Simulation summary

Calculations on an intermediate of the gas-phase addition Ta((CH3)3CN)(N(CH3)2)3 + SiH2Cl2 → Ta(SiH2ClNC(CH3)3)(N(CH3)2)3Cl (singlet, with both the old and the new bonds) with PBE0-D3(BJ)//ωB97X-D3(BJ) (remark: not checked against measurements) yield a ΔH(298 K) relative to separated reactants of -13.7 kJ mol⁻¹. Calculations on a Zn atom (neighbours O at 1.93, 2.06, 2.08 and 2.10 Å; H at 1.68 Å; nearest metal Ga at 2.96 Å; 1.68 Å from the defect) at an O vacancy holding one H (charge -1; as H on metal; the missing O was bonded to 2 Ga and 1 Zn; nearest metals Ga at 1.5 Å, Ga at 1.5 Å, Zn at 2.1 Å, Zn at 3.5 Å and Zn at 3.6 Å) in a-InGaZnO (In:Ga:Zn = 1:4:1) with HSE06 on r2SCAN geometries (remark: such values missed their lab check; a learned potential made the glass; metals trap two of the electrons, and in HSE06 such forms are almost never as stable as charge +1) yield a zinc-67 quadrupolar coupling C_Q of -9.0 MHz and a η (EFG) of 0.79. Calculations on C on Al's site next to a vacancy of Al in alpha-Al2O3 (R-3c) (charge 0, spin 1, about C1 symmetry, nucleus: O with 3 Al at 1.87 to 1.94 Å, 9.36 Å from the atom with the most spin) with r2SCAN on HSE06 geometries (remark: the ground state is unsure) yield an oxygen-17 quadrupole coupling constant (QCC) of -10.8 MHz and a Voronoi atomic spin population ρ of 0.676 electrons. Calculations on a C atom (bonded to 2 C and N) of intact adsorbed aniline on amorphous Ta2O5 with 4.7 OH per nm² (coverage 0.79 per nm²) with r2SCAN+rVV10 (remark: one small patch, and a learned potential made the glass; the surface is metastable, as it has a lower form) yield a r(C-C) of 1.39 Å, an interatomic distance between bonded C and N atoms of 1.43 Å and a vertical distance above the highest heavy atom of the adsorbate-free surface of -0.9 Å. With r2SCAN, we obtain for an O atom (bonded to 2 In and 1 Ga; 3.16 Å from the defect) at an O vacancy holding two H (charge +2; as one H on metal and a hydroxyl; the missing O was bonded to 2 In and 1 Ga; nearest metals Ga at 1.8 Å, In at 2.1 Å, In at 2.5 Å, Ga at 2.9 Å and Zn at 3.1 Å) in a-InGaZnO (In:Ga:Zn = 2:3:1) (remark: not checked against measurements; a learned potential made the glass; without the cell's charged background, about 0.2 eV higher per unit of positive charge; with the core hole its sign may differ) an initial-state O 1s core-level binding energy shift relative to the O average in the defect-free film of 0.02 eV and a change in the atom's initial-state O 1s binding energy on introducing the defect of 0.27 eV. With LC-ωPBE-D3(BJ)/SMD//B3LYP-D4, we obtain for the aqueous cleavage of the Si-N bond of SiF3-N(SiH3)2 (a cluster model of silicon nitride) by H3PO4 (2 further explicit waters, etchant at 1 mol/L, associative path) (remark: this method missed its lab check; in ωB97M-V/SMD it lies below a neighboring minimum, so is no barrier from that side) a TS2 free energy referenced to the free reactants (H-transfer step, T = 25 °C) of 14.3 kJ mol⁻¹. With r2SCAN+rVV10, we obtain for substitutional Sc on the S site in freestanding 2H-WS2 monolayer (remark: a lower bound, as the guest's own compounds aren't counted; not checked against measurements) a neutral defect formation energy under W-rich conditions, with μ_Sc referenced to hcp Sc of 1.05 eV and a neutral defect formation energy under S-rich conditions, with μ_Sc referenced to hcp Sc of 2.32 eV. With r2SCAN with HSE06 band edges, we obtain for a substitutional Cr impurity at the Ga site in cubic Al3GaP4 (P-43m) (an ordered alloy) (remark: this method missed its lab check on levels) an E_ZPL (hole capture, initial charge -1) of 1.52 eV, a lattice relaxation energy for hole capture by the -1 charge state of 0.19 eV, an average phonon energy for hole capture in charge state -1 of 38 meV, a lower bound on the Huang–Rhys factor S for hole capture in charge state -1 of 5.0, a classical barrier for nonradiative hole capture in charge state -1 of 2.30 eV and an emission linewidth at 300 K for hole capture by the -1 charge state of 0.25 eV. With r2SCAN, we obtain for the complex formed by a substitutional Si impurity at the Hf site and a substitutional C impurity at the O site in monoclinic hafnium(IV) oxide (on the O site with 4 Hf neighbours at a mean 2.20 Å, net spin 0 μB at charge 0 and 1 μB at charge -1) (remark: it has rearranged away from the named sites; one charge is never the lowest (negative U); a lower electronic state was found; one vibration describes it poorly; such values missed their lab check) a Huang–Rhys S of the final charge state 0 after a vertical transition at the geometry of charge state -1 of 39, an effective harmonic phonon energy of the q = 0 potential energy curve in the 0/-1 configuration coordinate diagram of 43 meV and an effective harmonic phonon energy of the q = -1 potential energy curve in the 0/-1 configuration coordinate diagram of 35 meV. Calculations on O-site vacancy in amorphous quaternary In–Hf–Zn–O, In:Hf:Zn = 3:1:2 (mean over sites) with HISS + transition-state theory with r2SCAN prefactors (remark: a learned potential made the glass; not checked against measurements) yield a log10(rate/s⁻¹) at T = 100 °C, vacancy migration by the lowest-barrier single hop, charge +2 of 5.3. Calculations on the gas-phase ligand exchange Rh(C2H4)2(acac) + Si2H6 → RhH(C2H4)2 + CH3C(O)CHC(CH3)OSiH2SiH3 (acac: acetylacetonate) with ωB97M-V//ωB97X-D3(BJ) yield an Eckart tunneling correction factor for the highest transition state at 100 °C of 1, an Eckart tunneling correction factor for the highest transition state at 200 °C of 1, an Eckart tunneling correction factor for the highest transition state at 300 °C of 1 and an Eckart tunneling correction factor for the highest transition state at 400 °C of 1. Calculations on a cluster of 2 Pd atoms on the clean β-Si3N4(0001) surface (lowest form found, unreacted with the surface) with HSE06+D3(BJ)//r2SCAN+rVV10 (remark: the same calculation in r2SCAN+rVV10 missed its lab check; the surface is metastable, as it has a lower form) yield a cluster binding energy per atom vs. separated adatoms on the surface (positive = bound) of 0.06 eV, an energy required to detach a single atom from the cluster onto the bare surface as an isolated adatom of 0.13 eV and a per-atom atomization energy of the supported cluster, to free atoms and the bare surface of 3.82 eV. With LAK on r2SCAN geometries, we obtain for cubic BN (F-43m) with a 6.25% Se fraction on the N sublattice (5.3×10²¹ cm⁻³) (periodic array of neutral dopants, at the undoped r2SCAN lattice, no spin-orbit coupling) (remark: not checked against measurements) a valence band edge shift due to doping (lowest split component) of -1.388 eV, a weight of the lowest split VBM level in the spectral function of 14 %, an Ev(doped) − Ev(undoped) for the second-lowest sublevel of the split edge of 0.333 eV and a spectral weight carried by the second-lowest component of the split valence band maximum of 83 %. Calculations on a Si atom (bonded to 3 Rh of the surface) of intact adsorbed SiH2 on bare Rh(111) (coverage 1.01 per nm²) with r2SCAN on r2SCAN+rVV10 geometries (remark: partly dissociated, with a bond stretched by over 18%; at best metastable, as a reacted form is lower) yield an initial-state Bader charge of Si (no core hole) of 1.10 e, an atoms-in-molecules (AIM) charge on Si with the core vacancy present and its charge counted of 0.29 e and a ΔN_Bader of the adsorbate (core-hole state minus ground state, overestimates charge transfer) of 1.81. With rev-vdW-DF2, we obtain for the surface reaction Mo(acetylacetonate)* + O* → Mo* + CH3C(O)2CHC(CH3)O* on Mo(111) (acac: acetylacetonate) (remark: this method missed its lab check; the saddle is only one stage's, and another may be higher; DFT didn't follow the whole path) an activation energy Ea (reference: reactants adsorbed separately) of 1.72 eV. Calculations on K on Ga's site in zinc-blende GaP (F-43m) with r2SCAN with HSE06 band edges yield an E_ZPL (hole capture, initial charge -2) of 1.30 eV, a lattice relaxation energy for hole capture by the -2 charge state of 0.35 eV, an average phonon energy for hole capture in charge state -2 of 23 meV, a lower bound on the Huang–Rhys factor S for hole capture in charge state -2 of 15.3, a classical barrier for nonradiative hole capture in charge state -2 of 0.65 eV and an emission linewidth at 300 K for hole capture by the -2 charge state of 0.33 eV.